Calculated properties

DFT-r2SCAN gives InZnAg$_{2}$Ba (Imm2) an energy of formation of -0.28 eV/atom. r2SCAN+rVV10 gives C$_{16}$H$_{18}$N$_{2}$ (P$\bar{1}$) an energy of formation of -0.03 eV/atom. DFT-r2SCAN predicts that Rh$_{2}$MnW (I4/mmm) has an energy of formation of -0.24 eV/atom. DFT-r2SCAN gives Co4Sn5 (P21/m) an energy of formation of 0.23 eV/atom. DFT-r2SCAN gives Zn$_{2}$IrMgBa (P4/mmm) an energy of formation of -0.33 eV/atom. DFT-r2SCAN predicts that CaMn6Ge6 (P6/mmm) has an energy of formation of -0.20 eV/atom. r2SCAN+rVV10 predicts that CsSb$_{4}$Cl$_{13}$ (I$\bar{4}$) has an energy of formation of -1.26 eV/atom. DFT-r2SCAN predicts that Ni$_{15}$Mn$_{4}$Ge (P4/mmm) has an energy of formation of -0.21 eV/atom. r2SCAN+rVV10 predicts that CdKSb (Pnma) has an energy of formation of -0.52 eV/atom. DFT-r2SCAN gives InPtU (P$\bar{6}$2m) an energy of formation of -0.75 eV/atom. DFT-r2SCAN predicts that AlZnNi$_{6}$ (P$\bar{6}$m2) has an energy of formation of -0.25 eV/atom. r2SCAN+U+rVV10 predicts that In$_{2}$MnMgBr$_{6}$ (P$\bar{1}$) has an energy of formation of -1.14 eV/atom. DFT-r2SCAN predicts that La2ScPd4Sn3 (P-4m2) has an energy of formation of -0.89 eV/atom. DFT-r2SCAN predicts that Ru$_{3}$ZrB$_{2}$ (P6/mmm) has an energy of formation of -0.50 eV/atom. DFT-r2SCAN gives NiCoSrSi$_{2}$ (I$\bar{4}$m2) an energy of formation of -0.51 eV/atom. DFT-r2SCAN gives CsBrF$_{2}$ (Pnma) an energy of formation of -1.89 eV/atom. DFT-r2SCAN gives Pr2Pd2O7 (Fd-3m) an energy of formation of -1.97 eV/atom. DFT-r2SCAN predicts that NbNiZn2 (P4/mmm) has an energy of formation of -0.15 eV/atom. DFT-r2SCAN gives CrRh4Ir (Cmmm) an energy of formation of -0.13 eV/atom. DFT-r2SCAN predicts that Ti$_{2}$CAs (R3m) has an energy of formation of -0.95 eV/atom. DFT-r2SCAN predicts that AgCoSc$_{4}$ (F$\bar{4}$3m) has an energy of formation of -0.20 eV/atom. DFT-r2SCAN predicts that Ga$_{3}$PdBa$_{4}$ (Pmm2) has an energy of formation of -0.49 eV/atom. r2SCAN+rVV10 gives RbSrCl3 (Pm-3m) an energy of formation of -2.60 eV/atom. DFT-r2SCAN predicts that Cu$_{2}$YCa (Fm$\bar{3}$m) has an energy of formation of -0.09 eV/atom. r2SCAN+rVV10 gives PaCs$_{2}$At$_{6}$ (Fm$\bar{3}$m) an energy of formation of -1.26 eV/atom. DFT-r2SCAN gives SrHf(PO4)2 (P-3) an energy of formation of -3.06 eV/atom. DFT-r2SCAN gives ZnNi$_{4}$B (Immm) an energy of formation of -0.16 eV/atom. r2SCAN+rVV10 predicts that C$_{24}$H$_{16}$Cl$_{2}$CuN$_{2}$O$_{4}$ (P$\bar{1}$) has an energy of formation of -0.16 eV/atom. r2SCAN+U gives RbMgPuBr6 (P-31c) an energy of formation of -1.90 eV/atom. DFT-r2SCAN gives SnHgK$_{2}$ (Cmcm) an energy of formation of -0.33 eV/atom. DFT-r2SCAN gives Sn$_{2}$Ga$_{2}$Ti$_{5}$ (P2$_{1}$/c) an energy of formation of -0.42 eV/atom. DFT-r2SCAN gives NiBaN (P4/mmm) an energy of formation of -0.58 eV/atom.